Ta2C [P-3m1], Nb in solid solution, chemical-potential range limited by precipitation of the pure elements or by vacancies forming spontaneously, without other compounds as competing phases / RPBE on r2SCAN geometries (remark: the same calculation in r2SCAN missed its lab check) / equilibrium activation energy Q for diffusion via Ta vacancies in the Ta-rich limit, measured from its lowest-energy site: 8.17 eV / Q (V_Ta mechanism, equilibrium, C-rich, from the most stable site): 7.18 eV